Compound; System; Theory; Remark; Core-level Y 3d5/2 binding-energy shift (relative to the substrate's own line) [eV]; Initial-state part of the Y 3d5/2 shift (relative to the substrate's own line) [eV]; Final-state (screening) part of the Y 3d5/2 shift (relative to the substrate's own line) [eV]
fluorinated bixbyite-type Y2O3(111) with 3.1 F atoms/nm² in bridge sites; "surface Y atom (bonded to 5 O, and to Cl of the adsorbate; 1.5 Å below the adsorbate-free surface's top heavy atom) beside reacted SiMe3Cl (split into C3H9Si (on O) and Cl (on Y)), adsorbed at an areal density of 0.52/nm²"; r²SCAN ΔSCF on r²SCAN+rVV10 geometries; "its lab check passed, but had no case like this; other products may be lower; less sure for a transition metal in a compound"; 0.20; 0.20; 0.00